Q: What does DFT (PBEsol) give for O3-NaRhO2?
A: The VRH shear modulus G is 70.26 GPa, the E_Hill is 178.6 GPa, the single-crystal elastic constant C11 is 282.6 GPa, the single-crystal elastic constant C12 is 92.40 GPa, the single-crystal elastic constant C13 is 75.26 GPa and the single-crystal elastic constant C33 is 163.2 GPa.

Q: What does DFT (PBEsol) give for AlSb (F-43m) (at 8 GPa)?
A: The VRH shear modulus G is 28.14 GPa, the E_Hill is 76.17 GPa, the single-crystal elastic constant C11 is 110.8 GPa, the single-crystal elastic constant C12 is 74.28 GPa and the single-crystal elastic constant C44 is 37.64 GPa.
Experimentally, AlSb (F-43m) at ambient pressure has a shear modulus of 32.5 GPa (isotropic average), a Young's modulus of 83 GPa (polycrystal, 298 K) and a C12 of 43.4 GPa (single crystal, 300 K). Experimentally, AlSb (cubic, F-43m) at ambient pressure has a C11 of 87.7 GPa. Experimentally, AlSb (sphalerite, F-43m) at ambient pressure has a C44 of 41.55 GPa (300 K, ultrasonic wave propagation).

Task: estimate the DFT (PBE) result for rock-salt RbCl (Fm-3m).
Answer: VRH shear modulus G 7.68 GPa, E_Hill 19.53 GPa, single-crystal elastic constant C11 31.86 GPa, single-crystal elastic constant C12 5.43 GPa and single-crystal elastic constant C44 5.25 GPa
When it is measured, the shear modulus is 7.5 GPa (cubic, 293 K, polycrystal average from single-crystal data), the Young's modulus is 21 GPa (cubic, polycrystal, 293 K), the C11 is 36.34 GPa (NaCl structure, single crystal, 298 K, adiabatic, ultrasonic), the C12 is 6.2 GPa (rock salt, single crystal) and the C44 is 4.75 GPa (single crystal, 222 K).

Q: What does PET-OMAD-S (machine-learned potential) give for BaAlSiH (P3m1)?
A: The VRH shear modulus G is 36.76 GPa, the E_Hill is 88.24 GPa, the single-crystal elastic constant C11 is 119.2 GPa, the single-crystal elastic constant C12 is 33.34 GPa, the single-crystal elastic constant C13 is 25.19 GPa and the single-crystal elastic constant C33 is 60.99 GPa.